First-principles data

alpha-quartz SiO2 (space group P3121, #152), neutral Cu interstitial defect, 27-atom cell | PBEsol | largest displacement of a host atom 0.642 Å
ScZr6N8 (space group Fm-3m, #225), neutral native N interstitial, 30-atom cell | r²SCAN | largest displacement of a host atom 1.086 Å
NaBaGaF6 (space group P312, #149), neutral O interstitial defect, 27-atom cell | HSE06 | largest displacement of a host atom 1.147 Å
SnGe4SiN8 (space group F-43m, #216), neutral O interstitial defect, 28-atom cell | r²SCAN | largest displacement of a host atom 0.473 Å